Simulation summary

When the thallium silver sulfide TlAgS (space group Pnma) is calculated with HSE06+D3, the calculated minimum direct energy gap is 1.43 eV, the crystal density is 8.90 g/cm3 and the signed distance to the hull of all other phases (positive above) is -10 meV/atom. When the barium nitride BaN (space group C2/m) is calculated with hybrid DFT (HSE06), the largest atom-resolved magnetic moment is 0.17 μB and the net magnetization is 0.06 T. When the potassium sodium lithium sulfide KNaLi$_{12}$S$_7$ (space group P$\bar{6}$) is calculated with r²SCAN+rVV10, the E$_{form}$ is -1.45 eV/atom. We ran DFT (r2SCAN) on Mg2Sn(CN2)N2 (space group P-3m1) and found that its net magnetic moment μ is 0.00 μ_B/atom. When NbOBrCl (space group C2) is calculated with r²SCAN+rVV10, at 0 K, by one route, the spontaneous polarization P$_s$ is 22.6 μC/cm2. We ran DFT (r2SCAN) on intermetallic TaAl (space group P4/mmm) and found that its volume per atom is 16.6 Å3/atom. When alpha-CdP$_2$ is calculated with HSE06+D3, the net magnetic moment μ is 0.00 μ_B/atom. We ran DFT (r2SCAN) on Al$_3$Zn$_2$Sb$_3$Se$_2$ (space group R3m) and found that its CBM effective mass is 0.17 m_e.